{"compound": "Si1 Ti2 Zn1", "space_group": "P4/mmm", "method": "r2SCAN", "phonon resistivity ρph perpendicular to c at T = 300 K [micro-ohm cm]": 13.38, "ρph(300 K) along c [micro-ohm cm]": 54.12, "λep": 0.334, "electron mean free path at 300 K [nm]": 6.207}
{"compound": "Al2 As3 Ga1", "space_group": "P3m1", "system": "at the lattice parameters of InAl2As3", "method": "r2SCAN", "calculated Eg [eV]": 1.12}
{"compound": "C1 Hf3 N3 V1", "space_group": "Pmmm", "system": "at the lattice parameters of Hf3TiCN3", "method": "PBEsol", "average nearest-neighbor distance [Å]": 2.212, "mean bond length between the V site and its 6 nearest neighbours [Å]": 2.213}
{"compound": "Co2 Pd1 Pt1 Si2", "space_group": "P4mm", "system": "+2.25% uniaxial deformation along [110], cell otherwise fixed", "method": "HSE06", "calculated Eg [eV]": 0.00}
{"compound": "B2 RhGa", "method": "r2SCAN", "length of lattice vector a [Å]": 3.003, "density [g/cc]": 10.59, "average nearest-neighbor distance [Å]": 2.601, "experiment": "a = 3.01 Å (CsCl type)"}
{"compound": "Ti3Te", "space_group": "Pm-3n", "method": "PBEsol", "remark": "without LO-TO splitting", "maximum zone-center phonon frequency (no LO-TO splitting) [1/cm]": 277}
{"compound": "Hg4 Mg1 S4 Se1", "space_group": "R3m", "system": "(0001)-plane biaxial strain: +0.8%", "method": "CHGNet 0.3.0 (machine-learned potential)", "lowest optical-branch frequency at the BZ center (negative for an imaginary mode) [1/cm]": 13.54}
{"compound": "Bi1 Cd1 Cl6 Tl1", "space_group": "P312", "method": "r2SCAN", "formation enthalpy [eV atom⁻¹]": -1.25}
{"compound": "Ga1 O6 P1 S1", "space_group": "P312", "method": "PBEsol", "mean atomic volume [A^3/atom]": 9.5}
{"compound": "S1 Sc2 Se3 Y2", "space_group": "Pm", "system": "(001)-plane biaxial strain: -3%", "method": "PBEsol", "remark": "without LO-TO splitting", "maximum zone-center phonon frequency (no LO-TO splitting) [1/cm]": 342}
{"compound": "Ga2Te5", "space_group": "I4/m", "system": "+1.2% uniaxial strain along [001]", "method": "r2SCAN", "remark": "without LO-TO splitting", "maximum zone-center phonon frequency (no LO-TO splitting) [1/cm]": 231}
{"compound": "Co2 Mg1 Sc3", "space_group": "P4/mmm", "method": "HSE06", "formation enthalpy [eV atom⁻¹]": -0.41}